First-principles data

Cs2RbWF6 in Fm-3m by r²SCAN+U -> local magnetic moment on W 1.50 μB, local magnetic moment on F 0.04 μB
Cs2Ni2PuS4 in C2/m by r²SCAN -> local magnetic moment on Ni -1.09 μB, local magnetic moment on Pu 4.58 μB
CsCeCu2As2 in P-3m1 by r²SCAN -> local magnetic moment on Ce 0.95 μB
CsHgPd2F8 in P-1 by r²SCAN -> local magnetic moment on Pd 0.30 μB
Sc5GeSb2 in Pnma by r²SCAN -> local magnetic moment on Ge -0.04 μB
Ba3U2NpO9 in P-3m1 by r²SCAN+U -> local magnetic moment on U 1.63 μB, local magnetic moment on Np 2.59 μB
Sr2EuNbO6 in P2_1/c by r²SCAN -> local magnetic moment on Eu 5.92 μB
Ba5Au2Zn in I4/mcm by r²SCAN -> local magnetic moment on Zn 0.23 μB